With r²SCAN, we obtain for H trapped at a vacancy in Re (space group P63/mmc) (H next to 3 Re) a minimum H-Re distance of 1.91 angstrom and a H–vacancy distance (vacancy on the nearest ideal Re site) of 1.20 angstrom.